{"formula": "the gas-phase dissociative electron attachment e⁻ + WF5(SMe) → WF5 + SMe⁻", "xc": "r2SCAN-D4//ωB97X-D3(BJ)", "remark": "not checked against measurements", "thermochemical threshold energy at 0 K [eV]": 0.95}
{"formula": "gas-phase ion-pair formation e⁻ + TaCl4(NHtBu) → TaCl4⁻ + NHtBu⁺ (rearranged) + e⁻", "xc": "B2GP-PLYP-D3(BJ)//ωB97X-D3(BJ)", "remark": "not checked against measurements; a ground state's spin is unsure", "thermochemical threshold energy at 0 K [eV]": 6.84}
{"formula": "gas-phase dissociative ionization e⁻ + PH2(NHtBu) → PH2 + NHtBu⁺ (rearranged) + 2 e⁻", "xc": "r2SCAN-D4//ωB97X-D3(BJ)", "remark": "not checked against measurements", "thermochemical threshold energy at 0 K [eV]": 7.80}
{"formula": "gas-phase DEA reaction e⁻ + CrI → Cr + I⁻", "xc": "B2GP-PLYP-D3(BJ)//ωB97X-D3(BJ)", "remark": "not checked against measurements", "thermochemical threshold energy at 0 K [eV]": -0.19}
{"formula": "dissociative attachment process e + ZnCl(NC4H8) → Cl + Zn(NC4H8)⁻ in the gas phase", "case": "ligand: pyrrolidino", "xc": "r2SCAN-D4//ωB97X-D3(BJ)", "remark": "not checked against measurements", "thermochemical threshold energy at 0 K [eV]": 3.17}
{"formula": "gas-phase ion-pair formation e⁻ + Al(iPr)Cl → Al(iPr)⁺ + Cl⁻ + e⁻", "xc": "ωB97M-V//ωB97X-D3(BJ)", "remark": "not checked against measurements", "thermochemical threshold energy at 0 K [eV]": 7.16}
{"formula": "gas-phase dissociative electron attachment e⁻ + SiH2(NMe2) → SiH(NMe2) + H⁻", "xc": "r2SCAN-D4//ωB97X-D3(BJ)", "remark": "not checked against measurements", "thermochemical threshold energy at 0 K [eV]": 1.67}
{"formula": "gas-phase dissociative ionization e⁻ + SiH2Me → SiHMe⁺ + H + 2 e⁻", "xc": "CCSD(T)//ωB97X-D3(BJ)", "remark": "not checked against measurements", "thermochemical threshold energy at 0 K [eV]": 11.25}
{"formula": "the gas-phase ion-pair formation e⁻ + Si(SiCl3)Cl → Si(SiCl3)⁺ (rearranged) + Cl⁻ + e⁻", "xc": "ωB97M-V//ωB97X-D3(BJ)", "remark": "not checked against measurements", "thermochemical threshold energy at 0 K [eV]": 7.93}
{"formula": "the gas-phase dissociative electron attachment e⁻ + MoCp2(OH)2 → MoCp2(OH)⁻ + OH", "xc": "ωB97M-V//ωB97X-D3(BJ)", "remark": "not checked against measurements", "thermochemical threshold energy at 0 K [eV]": 2.20}
{"formula": "gas-phase reaction e + ZrF4(AsH3) → ZrF3(AsH3) + F⁺ + 2e", "xc": "ωB97M-V//ωB97X-D3(BJ)", "remark": "not checked against measurements", "thermochemical threshold energy at 0 K [eV]": 24.17}
{"formula": "gas-phase dissociative electron attachment e⁻ + Mo(iPr)F5 → Mo(iPr)F4⁻ + F", "xc": "ωB97M-V//ωB97X-D3(BJ)", "remark": "not checked against measurements", "thermochemical threshold energy at 0 K [eV]": 0.50}
{"formula": "gas-phase dissociative electron attachment e⁻ + MgEt(NH2) → MgEt + NH2⁻", "xc": "PBE0-D3(BJ)//ωB97X-D3(BJ)", "remark": "not checked against measurements", "thermochemical threshold energy at 0 K [eV]": 2.80}
{"formula": "gas-phase dissociative electron attachment e⁻ + SiCl2(NCMe) → SiCl2⁻ + MeCN", "case": "NCMe: acetonitrile", "xc": "CCSD(T)//ωB97X-D3(BJ)", "remark": "not checked against measurements", "thermochemical threshold energy at 0 K [eV]": -0.77}
{"formula": "the gas-phase dissociative ionization e⁻ + BCpCl2 → BCpCl⁺ + Cl + 2 e⁻", "xc": "CCSD(T)//ωB97X-D3(BJ)", "remark": "not checked against measurements", "thermochemical threshold energy at 0 K [eV]": 10.08}
{"formula": "gas-phase dissociative electron attachment e⁻ + Mo(O)MeCl → MoMeCl⁻ + O", "xc": "r2SCAN-D4//ωB97X-D3(BJ)", "remark": "not checked against measurements", "thermochemical threshold energy at 0 K [eV]": 5.31}
{"formula": "electron-attachment-induced dissociation of gaseous NiS into Ni⁻ and a neutral sulfur atom", "xc": "B2GP-PLYP-D3(BJ)//ωB97X-D3(BJ)", "remark": "not checked against measurements", "thermochemical threshold energy at 0 K [eV]": 2.12}
{"formula": "the gas-phase dissociative electron attachment e⁻ + NMe2 → MeN=CH2 + H⁻", "case": "parent molecule: dimethylaminyl radical", "xc": "CCSD(T)//ωB97X-D3(BJ)", "remark": "not checked against measurements", "thermochemical threshold energy at 0 K [eV]": 0.67}
{"formula": "dissociative attachment process e + InBrI → Br + InI⁻ in the gas phase", "xc": "CCSD(T)//ωB97X-D3(BJ)", "remark": "not checked against measurements", "thermochemical threshold energy at 0 K [eV]": 0.79}
{"formula": "gas-phase dissociative ionization e⁻ + Si(O)HMe → SiHMe + O⁺ + 2 e⁻", "xc": "CCSD(T)//ωB97X-D3(BJ)", "remark": "not checked against measurements", "thermochemical threshold energy at 0 K [eV]": 19.93}
{"formula": "the gas-phase dissociative ionization e⁻ + CrOCl → CrO⁺ + Cl + 2 e⁻", "xc": "CCSD(T)//ωB97X-D3(BJ)", "remark": "not checked against measurements; some of this molecule's thresholds have a large triples correction; spin-contaminated", "thermochemical threshold energy at 0 K [eV]": 12.61}
{"formula": "gas-phase dissociative ionization e⁻ + Zn(NHMe) → Zn⁺ + NHMe + 2 e⁻", "xc": "r2SCAN-D4//ωB97X-D3(BJ)", "remark": "not checked against measurements", "thermochemical threshold energy at 0 K [eV]": 10.15}
{"formula": "gas-phase dissociative ionization e⁻ + AuMe2 → AuMe + CH3⁺ + 2 e⁻", "xc": "ωB97M-V//ωB97X-D3(BJ)", "remark": "not checked against measurements", "thermochemical threshold energy at 0 K [eV]": 10.82}
{"formula": "the gas-phase ion-pair formation e⁻ + ZnCl(acac) → Zn(acac)⁺ + Cl⁻ + e⁻", "case": "acac: acetylacetonato", "xc": "r2SCAN-D4//ωB97X-D3(BJ)", "remark": "not checked against measurements", "thermochemical threshold energy at 0 K [eV]": 7.91}